optB88-vdW gives the (100) facet of Mg5In2Ga (I4/mmm, #139) (4.5 Å film) an electron work function of 3.4 eV.

HISS gives the (010) surface of Ni7Zn3 (C2/m) (3.6 Å film) (remark: doubtful) an electron work function of 4.0 eV.

optB88-vdW gives the (010) surface of Mg2Pd3Zn4 (C2/m) (7.8 Å film) an electron work function of 3.8 eV.

r2SCAN meta-GGA gives the (010) facet of Y2ZnSn (P21/m, #11) (8.4 Å film) an electron work function of 3.2 eV.

DFT (PBEsol) gives the (110) facet of Rh3Ni (Pmmm, #47) (10.8 Å film) an electron work function of 5.3 eV.

DFT (PBEsol) gives the (010) facet of Mg2La3In4 (C2/m, #12) (9.9 Å film) an electron work function of 3.6 eV.

r2SCAN meta-GGA gives the (100) facet of HfGaAl (P4/nmm, #129) (5.8 Å film) an electron work function of 4.1 eV.

r2SCAN meta-GGA predicts that the (11-20) surface of Sc4InSnC2 (P-6m2) (8.3 Å film) has an electron work function of 3.1 eV.